DFT results

1. Ca2CuO2Br2, sheet, +0.8% biaxial strain in its plane: LDA lowest optical phonon at the zone centre (negative if imaginary) 59.32 cm⁻¹
2. CdHgZn3Te5 in Cm: Stillinger-Weber (force field) shear modulus (Hill average) 18.77 GPa, Young's modulus (Hill average) 49.85 GPa, Poisson's ratio (Hill average) 0.328, longitudinal speed of sound in a polycrystal 3.424 km/s, transverse speed of sound in a polycrystal 1.732 km/s, elastic Debye temperature 185.1 K
3. GeC in P63/mmc: GFN1-xTB (tight binding) volume 11.1 Å³ per atom
4. tetragonal ordered CdS$_{0.5}$Te$_{0.5}$ in P$\bar{4}$m2, +1% biaxial strain in the (110) plane: LDA volume 27.9 Å³ per atom
5. trigonal Ga$_{3}$NPAs in P3m1: LDA volume 17.6 Å³ per atom
6. Zr2GeSiO8 in I-4: PBEsol lattice constant a 4.805 Å, lattice constant c 10.50 Å, density 5.631 g/cm³, mean distance to the nearest neighbour 1.790 Å, shortest distance from Ge to its first shell of neighbours 1.772 Å, longest distance from Ge to its first shell of neighbours 1.772 Å
7. hcp Pt: MS2 density of states within about 0.2 eV of the Fermi level 1.577 states/eV per atom
8. tetragonal BaSrRuTiO$_{6}$ in P4$_{2}$/mmc: PBEsol (remark: doubtful: it includes the strain energy of another functional's geometry) energy relative to the F-43m order 1.721 meV/atom
9. trigonal TaWS$_{3}$Te in P3m1: PBE+D3(BJ) energy of formation -0.82 eV per atom
10. orthorhombic ordered Sn$_{0.5}$Si$_{0.25}$Ge$_{0.25}$Te$_{2}$ in Imm2: PBEsol density of states within about 0.4 eV of the Fermi level 0.550 states/eV per atom
11. BP in P-6m2, -2% biaxial strain in the (0001) plane: GFN1-xTB (tight binding) hole mass (harmonic mean over directions) 0.281 m_e, energy relative to the unstrained cell 24.21 meV/atom, mean in-plane stress, positive in tension -12.86 GPa
12. InBAsSb in R3m: PET-OMAD-S (machine-learned potential) bulk modulus 67 GPa